With PBEsol, we obtain for tetragonal PdPtS2 (I4122, tetragonal) a formation energy from the elements of -0.43 eV/atom. With TPSS, we obtain for Mg2PCl (P3m1) (remark: doubtful: it includes the strain energy of another functional's geometry) a formation energy from the elements of -1.14 eV/atom.